First-principles data

cesium rubidium thallium chloride (CsRb2Tl3Cl6) (space group C2/m) by DFT-HSE06 => theoretical least direct gap 4.50 eV, theoretical band gap with spin-orbit coupling 4.16 eV, theoretical least direct gap with spin-orbit coupling 4.31 eV
Y(ClO4)3 (space group P63/m) by DFT-r2SCAN => electron mass (in the ab plane) 5.0 m_e, electron mass (along c) 1.1 m_e